DFT results

Neutral interstitial hafnium in Al₂Pd₈Hf in Immm (simulation box of 33 atoms) was studied in DFT-r2SCAN, where its largest host-atom relaxation distance equals 0.156 angstrom. Neutral interstitial oxygen in GaNaGeO₄ in I-4 (simulation box of 35 atoms) was studied in DFT-HSE06, where its largest host-atom relaxation distance equals 0.793 angstrom. A neutral Cu interstitial in Ba3SiO in Pnma (40-atom cell) was studied in DFT-r2SCAN, where its largest host-atom relaxation distance equals 0.594 angstrom. Within DFT-r2SCAN, a neutral Ge interstitial in Ca2Ir3PdGe4 in P-4m2 (30-atom cell) is found to have a largest host-atom relaxation distance of 0.552 angstrom. Within DFT-r2SCAN, a neutral O interstitial in BaCuGa3 in I4mm (25-atom cell) is found to have a largest host-atom relaxation distance of 0.275 angstrom. A neutral Cu interstitial in Sc2Te3 in P-1 (30-atom cell) was studied in DFT-r2SCAN, where its largest host-atom relaxation distance equals 0.145 angstrom. Within DFT-r2SCAN, neutral aluminum on the nickel site in Al₄AgNiCo₂ in Cmmm (simulation box of 32 atoms) is found to have a largest host-atom relaxation distance of 0.122 angstrom. Within r2SCAN+D3(BJ), a neutral fluorine interstitial defect in V₂Te₉ in C2/c (simulation box of 44 atoms) (remark: doubtful) is found to have a largest host-atom relaxation distance of 1.416 angstrom. A neutral lithium interstitial defect in half-Heusler IrNbGe (simulation box of 24 atoms) was studied in DFT-r2SCAN, where its largest host-atom relaxation distance equals 0.070 angstrom. Within DFT-r2SCAN, a neutral fluorine interstitial defect in ZrV₂MgO₆ in R3 (simulation box of 40 atoms) is found to have a largest host-atom relaxation distance of 0.225 angstrom. A neutral potassium interstitial defect in EuGe2-type barium disilicide (simulation box of 54 atoms) was studied in DFT-r2SCAN (remark: doubtful: the cells may differ in a second way, such as a distortion that only some of them made, so their differences needn't come from the stated change), where its largest host-atom relaxation distance equals 0.850 angstrom. Within DFT-PBEsol, neutral calcium on the plutonium site in PuCaO₄ in R-3m (simulation box of 24 atoms) is found to have a largest host-atom relaxation distance of 0.969 angstrom.